BN [F-43m], F on N's site
functional: DD-RSH-CAM
d_min(F–B), q = +2: 1.76 Å
F off-site displacement, q = +2: 0.04 Å
d_min(F–B), q = +1: 1.60 Å
F off-site displacement, q = +1: 0.23 Å
d_min(F–B), q = 0: 1.50 Å
F off-site displacement, q = 0: 0.32 Å